Q: What does DFT-LDA give for Si substituting for Ag in chalcopyrite AgInS<sub>2</sub> (substitution level 1/10) (remark: doubtful: it includes the strain energy of another functional's geometry)?
A: The substitution energy is 1.8 eV.

Task: estimate the r2SCAN+SOC result for La substituting for Ti (site 3 of 3) in Ba<sub>2</sub>Ti<sub>6</sub>O<sub>13</sub> (#12) (substitution level 1/12) (remark: doubtful: it includes the strain energy of another functional's geometry).
Answer: substitution energy 0.3 eV

Task: estimate the PET-OMat-S (machine-learned potential) result for Au substituting for Ir in Ti<sub>2</sub>IrSi<sub>2</sub> (#127) (substitution level 1/8).
Answer: substitution energy 1.7 eV

Q: What does TM give for Hf substituting for Ga (site 1 of 2) in GaSe (#187) (substitution level 1/16) (remark: doubtful: it includes the strain energy of another functional's geometry)?
A: The substitution energy is 1.2 eV.

Q: What does vdW-DF3-opt1 give for In substituting for Sb in Hf<sub>3</sub>Ti<sub>7</sub>Ga<sub>3</sub>Sb<sub>3</sub> (#189) (substitution level 1/6)?
A: The substitution energy is 1.3 eV.

Task: estimate the HSE result for Mn substituting for Sc in Sc<sub>6</sub>MoO<sub>12</sub> (#148) (substitution level 1/18).
Answer: substitution energy 4.8 eV

Q: What does GGA-PBEsol give for In substituting for Pd (next to 2 Ga, 8 Pd and 2 Zr) in ZrPd<sub>6</sub>Ga (#123) (substitution level 1/24) (remark: doubtful)?
A: The substitution energy is 0.0 eV.

Q: What does PET-OMAD-S (machine-learned potential) give for Pt substituting for Cu in Ca3Cu4Ga4 (I-43m) (1 in 16)?
A: The substitution energy is -1.3 eV.

Task: estimate the HSE result for Bi substituting for Ge in SrCu<sub>2</sub>GeSe<sub>4</sub> (#40) (substitution level 1/4).
Answer: substitution energy 1.5 eV

Task: estimate the HSE result for F substituting for B (9-fold site) in Nb<sub>3</sub>B<sub>4</sub> (#12) (substitution level 1/20).
Answer: substitution energy 1.3 eV

Q: What does SCAN+rVV10 give for Ta substituting for Zn in orthorhombic ZnSiN<sub>2</sub> (substitution level 1/8) (remark: doubtful: it includes the strain energy of another functional's geometry)?
A: The substitution energy is 4.1 eV.

Task: estimate the OFR2 result for Tl substituting for Cd in CdIn<sub>2</sub>O<sub>4</sub> (#141) (substitution level 1/4) (remark: doubtful: it includes the strain energy of another functional's geometry).
Answer: substitution energy 1.2 eV

Task: estimate the GGA-PBEsol result for Ag substituting for Hg in MgHgZn<sub>2</sub>Se<sub>4</sub> (#8) (substitution level 1/4).
Answer: substitution energy 0.8 eV

Q: What does GGA-PBEsol give for Se substituting for P (next to 1 Al and 3 Ga) in Ga<sub>6</sub>AlP<sub>2</sub>As<sub>5</sub> (#8) (substitution level 1/6)?
A: The substitution energy is 0.6 eV.

Q: What does GGA-PBEsol give for Cu substituting for Bi (site 2 of 2) in rhombohedral BaBiO<sub>3</sub> (#148) (substitution level 1/6)?
A: The substitution energy is 2.2 eV.

Q: What does rVV10 give for I substituting for Te in CuAlSTe (#9) (substitution level 1/10) (remark: doubtful: it includes the strain energy of another functional's geometry)?
A: The substitution energy is 1.2 eV.

Q: What does GGA-PBEsol give for Ag substituting for Al in TiCu<sub>2</sub>Al (#225) (substitution level 1/8)?
A: The substitution energy is 0.9 eV.

Q: What does GGA-PBEsol give for Li substituting for Ga in MnRh<sub>2</sub>Ga (#123) (substitution level 1/8)?
A: The substitution energy is 1.1 eV.

Q: What does HSE give for Ta substituting for Cu in beta-PdCu (substitution level 1/16)?
A: The substitution energy is -2.4 eV.

Q: What does WC give for Ag substituting for Pt (next to 4 Au and 8 Pt) in Pt6AuIn (P4/mmm) (1 in 24) (remark: doubtful: it includes the strain energy of another functional's geometry)?
A: The substitution energy is 0.2 eV.

Task: estimate the WC result for As substituting for S in AuGaS<sub>2</sub> (#166) (substitution level 1/14) (remark: doubtful: it includes the strain energy of another functional's geometry).
Answer: substitution energy 2.1 eV

Q: What does r2SCAN+SOC give for Se substituting for Te (next to 3 Ge and 3 Sc) in a sheet of ScGeTe<sub>3</sub> (substitution level 1/12) (remark: doubtful: it includes the strain energy of another functional's geometry)?
A: The substitution energy is -0.7 eV.

Q: What does r²SCAN give for Hg substituting for Zn in stannite Cu<sub>2</sub>ZnSiTe<sub>4</sub> (#121) (substitution level 1/4)?
A: The substitution energy is 0.7 eV.

Task: estimate the DFT-LDA result for Ir substituting for Ge in rutile GeO2 (P42/mnm) (1 in 16) (remark: doubtful: it includes the strain energy of another functional's geometry).
Answer: substitution energy 3.3 eV